Calculated properties

Formula; Space group; System; Theory; Work function φ [eV]
W3Ag(111); Pm-3m; slab thickness = 6.9 Å; PBEsol; 5.28